| formula | symmetry | theory | theoretical least direct gap [eV] |
|---|---|---|---|
| orthorhombic Ba2SiO4 | Pnma | HSE06 | 6.42 |